When BiF5Tl2 (space group Cmcm, No. 63) is calculated with HSE06, the calculated minimum direct band gap is 4.53 eV. We ran HSE06 on Au3Bi2CsRb2 (space group R-3m, No. 166) and found that its calculated minimum direct band gap is 1.55 eV.